PbMnF6 in No. 225 by r²SCAN+U => CBM effective mass 6.90 m_e